Computed values

Task: estimate the HSE06 on r²SCAN+rVV10 geometries result for o-Hf0.5Zr0.5O2 (Pca2₁, polar) ((011) thin film, in-plane biaxial strain -1%, one Hf16Zr16O64 quasirandom supercell, homogeneous ferroelectric switching along the polar/spacer layer-exchange path) (remark: not checked against measurements).
Answer: energy barrier for polarization reversal 55.6 meV per formula unit

Task: estimate the HSE06 on r²SCAN+rVV10 geometries result for polar orthorhombic (Pca21) HfO2 with Gd on 6.25% of the cation sites and compensating vacancies on 1.56% of the O sites ((111) layer, +2% biaxial strain, one quasi-random Hf30Gd2O63 structure, lowest polarization-inversion path found with no constraint on the path, 32 formula units) (remark: not checked against measurements).
Answer: energy barrier for polarization reversal 42.2 meV per formula unit

Q: What does r²SCAN+rVV10 give for the polar Pca2₁ phase of HfO2 with 6.25 cat.% Mg and 12.5 cat.% Ta (stress-free boundary conditions, one quasirandom Hf26Ta4Mg2O64 simulation cell, whole-cell polarization switching that swaps polar and spacer layers) (remark: not checked against measurements)?
A: The energy barrier for polarization reversal is 63.5 meV per formula unit, the energy difference between the reversed and initial states at fixed dopant positions is 1.6 meV per formula unit and the ½ΔP on switching, c-axis component is 53.1 μC cm⁻².

Task: estimate the r2SCAN result for polar orthorhombic (Pca21) Hf0.5Zr0.5O2 with Ag on 6.25% of the cation sites and compensating vacancies on 4.69% of the O sites (stress-free, one quasi-random Hf15Zr15Ag2O61 cell, uniform polarization reversal through the tetragonal structure) (remark: not checked against measurements; the tetragonal structure is distorted).
Answer: energy barrier for polarization reversal 15.6 meV per formula unit, energy difference between the reversed and initial states at fixed dopant positions 13.1 meV per formula unit and ½ΔP on switching, c-axis component 33.3 μC cm⁻²

Task: estimate the HSE06 on r²SCAN+rVV10 geometries result for wurtzite ZnO with Li on 4.17% of the cation sites and Sc on 4.17% of the cation sites (stress-free, one quasi-random Zn44Li2Sc2O48 cell, lowest unconstrained path found for polarization reversal in 48 formula units) (remark: not checked against measurements).
Answer: energy barrier for polarization reversal 50.4 meV per formula unit

Task: estimate the r²SCAN+rVV10 result for polar orthorhombic (Pca21) ZrO2 ((101) film at +2% biaxial strain, uniform polarization reversal with the polar and spacer layers swapping roles) (remark: not checked against measurements).
Answer: energy barrier for polarization reversal 26.4 meV per formula unit, ½ΔP on switching, c-axis component 47.4 μC cm⁻² and out-of-plane component of the spontaneous polarization (Ps) 33.5 μC cm⁻²

Task: estimate the PBEsol result for wurtzite GaN co-doped with Mg (16.7% of cation sites) and Si (16.7% of cation sites) ((0001) layer, -2% biaxial strain, one quasi-random Ga32Mg8Si8N48 structure, lowest polarization-inversion path found with no constraint on the path, 48 formula units) (remark: not checked against measurements).
Answer: energy barrier for polarization reversal 106.5 meV per formula unit

Task: estimate the PBEsol result for cation-deficient wurtzite AlN with 2.08% of cation sites vacant to compensate Hf on 6.25% of cation sites ((0001) epitaxial film, biaxial strain of -2%, alloy modelled by one Al44Hf3N48 SQS, spatially uniform P reversal passing through hexagonal BN-like layers) (remark: not checked against measurements).
Answer: energy barrier for polarization reversal 461.2 meV per formula unit, energy difference between the reversed and initial states at fixed dopant positions 3.1 meV per formula unit and ½ΔP on switching, c-axis component 137.2 μC cm⁻²